Computed values

LiGaGeSiN4 in Pc, (010) face
functional: r2SCAN meta-GGA
valence band maximum below the vacuum level: 5.41 eV